First-principles data

Co3PdSi4 in R3 was studied in GGA-PBEsol, where its average volume per atom equals 11 Å3/atom.
VTi₃Si₂Ge₂ in Pm ((010) in-plane biaxial strain of +2.4%, no out-of-plane cell relaxation) was studied in r²SCAN, where its mean nearest-neighbour distance equals 2.528 Å, its shortest bond length from Ge to its first coordination sphere equals 2.570 Å and its longest Ge–neighbour distance in the first coordination sphere equals 3.033 Å.
Within PET-MAD-S 1.6+D3(BJ) (machine-learned potential), CdHg₄Te₅ in R3m is found to have a heat of formation of -0.3 eV per atom.
Within r²SCAN, Nb₃Mo₃C₂N₄ in P3̄m1 is found to have a heat of formation of -0.5 eV per atom.
Within PET-OMat-S (machine-learned potential), LiAsCr₄O₈ in I4̄m2 (biaxially strained by +1% in the (001) plane) is found to have an average volume per atom of 11 Å3/atom.
Within r²SCAN, Mn₂CoPtNi₄ in Pmm2 (remark: doubtful: it includes the strain energy of another functional's geometry) is found to have a heat of formation of -0.2 eV per atom.
Pd₂GeSi in Pmn2₁ was studied in LDA, where its average volume per atom equals 15 Å3/atom.
Within rev-vdW-DF2, WTiS3Se in P3m1 (at 4.5 GPa) is found to have a calculated band gap of 0.0 eV.